DFT results

## GeAlSbSe (space group P3m1)
AFQMC results
E_coh per atom: 3.662 eV atom⁻¹

## AgAlIn2 (space group Amm2)
rev-vdW-DF2 results
calculated Eg: 0.00 eV

## BaPd2Al (space group P6_3/mmc)
SevenNet-l3i5 (machine-learned potential) results
c44: 11.21 GPa
Poisson's ratio (Hill): 0.376
longitudinal sound velocity vl (polycrystalline): 3.507 km s⁻¹
vt (polycrystal): 1.566 km s⁻¹
elastic-constant Debye temperature TD: 181.2 K

## Y3AgAl3Si2 (space group P-62m)
r2SCAN+SOC results
V/N: 19.9 Å^3/atom

## HfTa3CN3 (space group Pm-3m)
BEEF-vdW results
density of states N(E) averaged over approximately EF ± 0.2 eV: 0.411 states/eV per atom

## AuCdAlTe3 (space group Cm)
HISS results
remark: doubtful
reciprocal of the direction-averaged inverse hole effective mass: 0.226 m₀

## CaNi4AsP2 (space group P4/mmm)
PET-OMat-S (machine-learned potential) results
lowest ω_opt(Γ) (< 0 if imaginary): 104.9 cm⁻¹

## Zr5Zn (space group P4/mmm)
HISS results
calculated Eg: 0.00 eV